Calculated properties

hexagonal MnTe2 (manganese ditelluride) (P63mc, #186), lattice fixed to that of TiTe2 by rev-vdW-DF2 => computed band gap 0.00 eV
HgCd3S4 (R3m) by DFT (PBEsol) => elastic constant C13 44.12 GPa, elastic constant C33 95.03 GPa, elastic constant C44 14.75 GPa, Poisson's ratio (Hill average) 0.372, longitudinal speed of sound in a polycrystal 3.900 km/s, transverse speed of sound in a polycrystal 1.758 km/s